First-principles data

* Cl-covered Si(100)-p(2×1) with all dimers doubly occupied (one Cl per dimer Si), surface Cl atom (bonded to Al of the adsorbate; 2.5 Å above the adsorbate-free surface's top heavy atom) beside reacted AlMeCl2 (split into AlCl3 (with Cl from the slab, with no bond to the surface) and CH3 (on Si)), at a coverage of 0.85/nm²: r2SCAN on r2SCAN+rVV10 geometries (remark: other products may be lower) initial-state Bader charge of Cl (no core hole) -0.79 e, Bader charge of Cl with the core hole (hole charge included) 0.03 e
* clean TiN(100), Cl atom (bonded to Ti of the surface) of the adsorbed product of the step AlCl3 → AlCl2* + Cl*, at a coverage of 0.86/nm²: r2SCAN on r2SCAN+rVV10 geometries (remark: the product may have lower forms) initial-state Bader charge of Cl (no core hole) -0.67 e, Bader charge of Cl with the core hole (hole charge included) -0.01 e, adsorbate Bader electron gain in the core-hole state (overstates charge transfer) 0.46
* hydroxyl-covered α-Al$_{2}$O$_{3}$(0001) bearing 5.1 bridging and 5.1 terminal OH per nm², Cl atom (bonded to Al of the surface; accepting an H bond from O) of reacted SiH2Cl2 (split into ClH3OSi (with OH from the slab, with no bond to the surface) and Cl (on Al)), at a coverage of 0.73/nm²: r2SCAN on r2SCAN+rVV10 geometries (remark: other products may be lower) initial-state Bader charge of Cl (no core hole) -0.80 e, Bader charge of Cl with the core hole (hole charge included) 0.01 e, adsorbate Bader electron gain in the core-hole state (overstates charge transfer) 0.14
* α-quartz SiO$_{2}$(10$\bar{1}$0) surface with vicinal silanols at 7.6 per square nanometre, Cl atom (bonded to Hf; 4.6 Å above the adsorbate-free surface's top heavy atom) of intact adsorbed HfCl4, at a coverage of 0.76/nm²: r2SCAN on r2SCAN+rVV10 geometries initial-state Bader charge of Cl (no core hole) -0.58 e, Bader charge of Cl with the core hole (hole charge included) 0.12 e, adsorbate Bader electron gain in the core-hole state (overstates charge transfer) 0.09